First-principles data

Compound	Symmetry	Method	Remark	Result
Fm-3m Cu(100) on P4/mmm TiAl(001), fit 2	-	r²SCAN+rVV10	-	work of separation (WoS) 3.93 J/m2; shortest interatomic distance across the interface 2.52 Å; contact potential difference Φ(film) − Φ(substrate) -0.117 eV
Pnma CaSnO3(001)/Fm-3m Ba2MgWO6(110) interface, coincidence cell 2	-	r²SCAN+rVV10 with HSE06 band edges	-	valence band step from the substrate to the film -0.847 eV; conduction band step from the substrate to the film -0.928 eV
Cmcm TiSi2(010) grown on R-3m B(10-11)	-	r²SCAN+rVV10	this method failed a lab check: work of separation	work of separation (WoS) 3.57 J/m2
Re solute in Cu at 550 K	-	r²SCAN	-	Gibbs energy of GB segregation -0.269 eV; lowest site segregation energy ΔE_seg -0.362 eV; lattice volume expansion per solute atom 4.50 Å³
interface between CrMo and amorphous HfO2	-	r²SCAN with HSE06 band edges	a learned potential made the glass; doubtful	p-type Schottky barrier 4.00 eV
WSSe on HfSeS	-	r²SCAN+rVV10 with HSE06 band edges	-	conduction band step from the bottom layer to the top layer 1.39 eV
Fm-3m Mg2Si(110)/Pm-3m CsBr(110) interface, coincidence cell 2	-	r²SCAN+rVV10 with HSE06 band edges	-	valence band step from the substrate to the film 3.99 eV; conduction band step from the substrate to the film -1.03 eV
Fm-3m PbS(110) grown on I-42d CuInSe2(110)	-	r²SCAN+rVV10	-	work of separation (WoS) 0.865 J/m2; shortest interatomic distance across the interface 2.32 Å; interfacial dipole shift -0.793 eV
Fm-3m LiCl(100)/Pnma Sr3SiO(010) interface	-	r²SCAN+rVV10 with HSE06 band edges	-	valence band step from the substrate to the film -6.11 eV; conduction band step from the substrate to the film 1.10 eV
V3P (1 1 0)	I-4, #82	r²SCAN	-	specific surface energy 2.22 J/m2
Im-3m Mo(100) grown on R-3 Y6WO12(01-12)	-	r²SCAN+rVV10	this method failed a lab check: work of separation	work of separation (WoS) 1.77 J/m2
F-43m CuI(111)B grown on I222 Ag2BaSnS4(100), coincidence cell 2	-	r²SCAN+rVV10	-	work of separation (WoS) 0.277 J/m2; shortest interatomic distance across the interface 2.15 Å; interfacial dipole shift 0.618 eV
P6_3/mmc LiO(10-10)/Fm-3m LaP(100) interface	-	r²SCAN+rVV10 with HSE06 band edges	-	valence band step from the substrate to the film -2.09 eV; conduction band step from the substrate to the film 2.19 eV
Fm-3m SrO(100) grown on Pnma Sr2Si(001)	-	r²SCAN+rVV10	-	work of separation (WoS) 0.575 J/m2; shortest interatomic distance across the interface 2.47 Å; interfacial dipole shift -1.41 eV
Si(110) covered by ZrN	-	r²SCAN with HSE06 band edges	this method failed a lab check: a barrier's change between two nitrides or other such compounds on Si or Ge	n-type Schottky barrier 0.518 eV; p-type Schottky barrier 0.601 eV
Fm-3m BaF2(110) with a Pnnm CuSe2(010) overlayer, coincidence cell 2	-	r²SCAN+rVV10 with HSE06 band edges	this method failed a lab check: a barrier's change between two metals on one substrate	n-type Schottky barrier 5.47 eV; p-type Schottky barrier 3.37 eV
I4/mcm CuAl2(101) grown on Fd-3m Si(100)	-	r²SCAN+rVV10	this method failed a lab check: work of separation	work of separation (WoS) 1.87 J/m2
Fm-3m TaN(100) grown on P4_2/nmc HfO2(001)	-	r²SCAN+rVV10	this method failed a lab check: work of separation	work of separation (WoS) 2.30 J/m2
P-31m CaSb2O6(10-12)/P4_32_12 ZnP2(001) interface	-	r²SCAN+rVV10 with HSE06 band edges	-	valence band step from the substrate to the film -3.00 eV; conduction band step from the substrate to the film -0.320 eV
R-3m KYS2(10-14) grown on R-3m RbLuS2(10-14)	-	r²SCAN+rVV10	-	work of separation (WoS) 1.07 J/m2; shortest interatomic distance across the interface 2.72 Å; interfacial dipole shift 0.116 eV
Ca2HfGeO6	Cmc2_1, #36	r²SCAN	-	V/N 12.8 Å³ per atom
MoS2/PtSe2 bilayer	-	r²SCAN+rVV10 with HSE06 band edges	-	conduction band step from the bottom layer to the top layer -0.0315 eV
F-43m BeSe(110) with a Pbam Y4C5(110) overlayer	-	r²SCAN+rVV10 with HSE06 band edges	this method failed a lab check: a barrier's change between two metals on one substrate	n-type Schottky barrier 1.27 eV; p-type Schottky barrier 2.06 eV
Bi(0001)–TaN-terminated ε-Fe2N-structured Ta2N(10−11) interface	-	r²SCAN+rVV10	-	interfacial cleavage energy 1.36 J/m2; W_ad (capped at 2γ_metal) 0.622 J/m2; wetting angle θ 0 °; interfacial spacing d 1.96 Å